| Crystal | Symmetry | System | Functional | Remark | Ionisation energy [eV] | measured |
|---|---|---|---|---|---|---|
| F3 Lu1(11-20) | #164 | 3.9 Å thick film | DFT (PBE) | - | 9.7 | - |
| Ge3 Si2 Sn1(010) | #44 | 6.1 Å thick hydrogen-passivated film | HSEsol | - | 4.7 | - |
| In1 N3 Sc1 Y1(110) | #107 | 9.5 Å thick film | DFT (PBE) | - | 3.7 | - |
| Hg2MgSeTe2 | I-4m2 | (100) surface, 9.2 Å film | DFT (PBE) | - | 5.3 | - |
| Hf3 S4 Se4 Zr1 | #156 | two-dimensional (2D) nanosheet, layer count 2 | PBE+D3(BJ) | - | 5.7 | - |
| Al3 As2 P1(11-20) | #156 | 8.0 Å thick film | DFT (PBE) | - | 5.5 | - |
| α-CsCl(110) | #221 | 11.2 Å thick film | hybrid DFT (HSE06) | - | 6.3 | CsCl (Pm-3m): ionisation energy 7.71 eV (photoelectric threshold) |
| ordered SnS0.2Se0.8(11-20) | #166 | 4.2 Å thick film | DFT (PBE) | - | 4.8 | - |
| Br2 Na4 O1(001) | #139 | 7.3 Å thick film | HSE06@PBE | - | 5.5 | - |
| N2 O1 Si2 | - | thin (110)-oriented layer, thickness ≈ 9 Å | HSE06@PBE | - | 7.7 | - |
| B2NP | P3m1 | (11-20) surface, 7.2 Å film | optB88-vdW | - | 5.2 | - |
| zinc blende Si0.5Ge0.5(110) | - | 3.9 Å thick hydrogen-passivated film | DFT (PBEsol) | - | 5.0 | - |
| zinc blende MgSe(110) | - | 10.5 Å thick film | HSE06@PBE | - | 6.8 | - |
| Cl2 Cu2 P2 W1 | - | substitutional Nb impurity at the W site (NbW) in a sheet, 1 of 4 replaced | hybrid DFT (HSE06) | doubtful | 5.0 | - |
| Mo1 Te2 | - | substitutional As impurity at the Te site (AsTe) in a sheet, 12.5% As-doped | hybrid DFT (HSE06) | doubtful | 5.3 | - |
| Bi2Te3 | R-3m | sheet, 3 layers | DFT (LDA) | - | 5.2 | Bi2Te3 (R-3m): ionisation energy 5.3 eV (photoemission threshold) |
| Br1 I5 Sn1 Zn1 | - | two-dimensional (2D) nanosheet | DFT (PBEsol) | doubtful | 6.1 | - |
| zinc blende BP(110) | - | 11.2 Å thick film | PBE+D3(BJ) | - | 5.6 | - |
| Br2 Pb1 | #186 | two-dimensional (2D) nanosheet, 1-layer slab | rev-vdW-DF2 | - | 7.2 | - |
| Na1 Sb1 Te2(11-20) | #166 | 4.4 Å thick film | PBE0@PBE | - | 5.2 | - |
| ordered GaSe0.5S0.5 | #160 | two-dimensional (2D) nanosheet, layer count 4 | PBE+D3(BJ) | doubtful | 5.8 | - |
| cubic Li2S(111) | - | 6.6 Å thick film | DFT (r2SCAN) | - | 4.9 | - |
| Ge1 N2 O1 Si1(001) | #4 | 19.2 Å thick film | DFT (PBEsol) | - | 6.5 | - |
| insoluble anhydrite (CaSO4) | - | (001)-oriented surface, 10.5 Å thick film | DFT (r2SCAN) | - | 7.5 | - |